Computed values

* Hf2TiInN (P4/mmm), neutral Ti vacancy, 30-atom cell, from the pure elements: r2SCAN+SOC formation enthalpy 1.8 eV
* Sr$_{8}$PtBi$_{5}$ (I$\bar{4}$, tetragonal), neutral Pt self-interstitial, 28-atom supercell, elemental reference states: DFT (PBEsol) formation enthalpy -0.5 eV
* Pt$_{2}$PdSi$_{4}$ (R$\bar{3}$m, rhombohedral), neutral N in an interstitial position, 28-atom supercell, elemental reference states: BLYP (remark: doubtful: it includes the strain energy of another functional's geometry) formation enthalpy 1.2 eV
* TiTa2VSi8 (C2), neutral Ti-on-Si antisite (next to 2 Si, 4 Ta and 2 V), 36-atom cell, from the pure elements: rev-vdW-DF2 (remark: doubtful: it includes the strain energy of another functional's geometry) formation enthalpy -0.1 eV
* ZnGa$_{6}$SnN$_{8}$ (Pm, monoclinic), neutral Zn antisite on the Ga site (site 5 of 6), 32-atom supercell, elemental reference states: HSE06 hybrid DFT (remark: doubtful: it includes the strain energy of another functional's geometry) formation enthalpy 2.7 eV
* Mg$_{2}$RhAl$_{3}$ (P6$_{3}$/mmc, hexagonal), neutral Mg antisite on the Rh site, 36-atom supercell, elemental reference states: r2SCAN meta-GGA formation enthalpy 3.0 eV
* Ba$_{3}$Au$_{2}$Zn$_{2}$As$_{4}$ (P$\bar{3}$m1, trigonal), neutral As monovacancy (3-fold site), 33-atom supercell, elemental reference states: optPBE-vdW (remark: doubtful: it includes the strain energy of another functional's geometry) formation enthalpy 2.2 eV
* Y2Pt6P (C2/m), neutral P interstitial, 36-atom cell, from the pure elements: HSE06 hybrid DFT (remark: doubtful: it includes the strain energy of another functional's geometry) formation enthalpy 1.3 eV
* Ca$_{3}$Au$_{4}$Zn$_{7}$ (P$\bar{1}$, triclinic), neutral Zn monovacancy (next to 4 Au, 4 Ca and 3 Zn), 28-atom supercell, elemental reference states: r2SCAN+SOC (remark: doubtful: it includes the strain energy of another functional's geometry) formation enthalpy 0.7 eV
* La$_{6}$IrO$_{12}$ (R$\bar{3}$, rhombohedral), neutral O monovacancy (next to 4 La), 38-atom supercell, elemental reference states: r2SCAN meta-GGA formation enthalpy 2.7 eV
* SnGe$_{7}$Se$_{7}$Te (Pmm2, orthorhombic), neutral Se monovacancy (site 1 of 5), 32-atom supercell, elemental reference states: optPBE-vdW (remark: doubtful: it includes the strain energy of another functional's geometry) formation enthalpy 2.6 eV
* BaPd$_{2}$Al (R$\bar{3}$m, rhombohedral), neutral Ba monovacancy, 52-atom supercell, elemental reference states: r2SCAN+rVV10 (remark: doubtful: it includes the strain energy of another functional's geometry) formation enthalpy 3.3 eV
* Ga$_{7}$PAs$_{2}$Sb$_{4}$ (Imm2, orthorhombic), neutral Ga monovacancy (site 6 of 7), 28-atom supercell, elemental reference states: r2SCAN+rVV10 (remark: doubtful) formation enthalpy 3.5 eV
* Fe$_{3}$Co$_{2}$Ni$_{7}$ (Amm2, orthorhombic), neutral C in an interstitial position, 24-atom supercell, elemental reference states: r2SCAN meta-GGA formation enthalpy 1.0 eV
* Ta$_{4}$CoAl (P4/mcc, tetragonal), neutral Ta monovacancy, 24-atom supercell, elemental reference states: optPBE-vdW (remark: doubtful: it includes the strain energy of another functional's geometry) formation enthalpy 3.1 eV
* TiMnAl2 (P4/mmm), neutral Ti vacancy, 32-atom cell, from the pure elements: DFT (PBEsol) formation enthalpy 2.0 eV